{"formula": "amorphous indium gallium zinc oxide with an atomic ratio of In:Ga:Zn = 1:4:1", "case": "O atom (neighbours Ga at 1.84 Å (which has 4 O), Zn at 1.98 Å (4 O), Zn at 2.09 Å (4 O), Zn at 2.16 Å (4 O)), melt-quench model no. 8, without defects, 1 eV smearing, energy calibration from the experimental ZnO peak position", "xc": "r²SCAN with a full core hole", "remark": "not checked against measurements; a learned potential made the glass", "peak absorption cross section at the oxygen K edge (1st peak out of 3) [Mb]": 1.15, "absolute height of the 2nd of 3 peaks in the oxygen K-edge absorption spectrum [Mb]": 0.94, "oxygen K-edge X-ray absorption cross section at peak 3 of 3 [Mb]": 0.34}